Computed values

single gas-phase pair of neutral Ba and Lu atoms, lowest state identified, spin-unrestricted SCF
functional: scalar-relativistic MP2
remark: unlike r2SCAN's
2M_S at R = 1.3 Å: 1
2M_S at R = 1.4 Å: 3
2M_S at R = 1.5 Å: 3
2M_S at R = 2.6 Å: 1

an isolated pair of neutral K and Sn atoms, lowest electronic state found, spin-unrestricted
functional: scalar-relativistic PBE0
remark: unlike r2SCAN's
2M_S at R = 0.9 Å: 1

single gas-phase pair of neutral P and Ag atoms, lowest state identified, spin-unrestricted SCF
functional: scalar-relativistic ωB97M-V
remark: unlike r2SCAN's
2M_S at R = 0.8 Å: 0.00

an isolated pair of neutral Se and Sb atoms, lowest electronic state found, spin-unrestricted
functional: scalar-relativistic Hartree-Fock
remark: unlike r2SCAN's
2M_S at R = 0.3 Å: 3
2M_S at R = 0.4 Å: 3
2M_S at R = 0.45 Å: 3
2M_S at R = 0.6 Å: 1
2M_S at R = 0.7 Å: 1

an isolated pair of neutral Ir and Pt atoms, lowest electronic state found, spin-unrestricted
functional: scalar-relativistic MP2
remark: less sure, as one determinant describes the pair poorly; unlike r2SCAN's
2M_S at R = 2.2 Å: 5

single gas-phase pair of neutral C and Hf atoms, lowest state identified, spin-unrestricted SCF
functional: scalar-relativistic ωB97M-V
remark: unlike r2SCAN's
2M_S at R = 1.3 Å: 0.00

single gas-phase pair of neutral Co and Zr atoms, lowest state identified, spin-unrestricted SCF
functional: scalar-relativistic r2SCAN
2M_S at R = 1.5 Å: 1
2M_S at R = 1.6 Å: 1
2M_S at R = 1.8 Å: 1

single gas-phase pair of neutral C and V atoms, lowest state identified, spin-unrestricted SCF
functional: scalar-relativistic Hartree-Fock
remark: unlike r2SCAN's
2M_S at R = 0.4 Å: 3
2M_S at R = 0.45 Å: 3
2M_S at R = 1 Å: 3
2M_S at R = 1.4 Å: 3